Formula, Symmetry, Case, Theory, Volume [Å³/atom]
Ni₆Ca₂P₅, "I4/mmm, No. 139", at a pressure of 4 GPa, PET-OMAD-S (machine-learned potential), 12.9